Calculated properties

When La_Ga substitutional defect at the 180° DW on (101̄0) in wz-GaN (IDB* (zigzag) domain wall, total defect charge q = 0, one per 99 Å² of wall area, no bowing or kinks during wall motion) is calculated with r2SCAN+rVV10 (remark: not checked against measurements), the activation energy for the domain wall to step through the defect (easier direction) is 3.469 eV, the energy barrier for the domain wall to step through the defect in the harder direction is 3.767 eV, the ΔE_barrier for the DW to pass the defect, overall, easier direction is 3.621 eV, the overall activation energy for the domain wall to cross the defect, harder direction is 3.767 eV and the energy barrier for moving the defect-free domain wall over the same wall area is 3.439 eV.
When Sc in place of Hf at the 180° domain wall on (010) in polar orthorhombic (Pca21) Hf0.5Zr0.5O2 (with the tetragonal pattern reversed and the polar layers in register, which is locally Pbca, cations ordered in planes that alternate along c, charge -1, defect at (0, 0, 0) of the non-polar parent's cell, one defect per 53 Å² of wall, wall moving with oxygen crossing the cation plane) is calculated with LDA on r2SCAN+rVV10 geometries (remark: not checked against measurements; uncorrected for its images' field, which can attract the wall), the activation energy for the domain wall to step through the defect (easier direction) is 0.816 eV, the energy barrier for the domain wall to step through the defect in the harder direction is 0.825 eV, the ΔE_barrier for the DW to pass the defect, overall, easier direction is 0.816 eV and the overall activation energy for the domain wall to cross the defect, harder direction is 0.825 eV.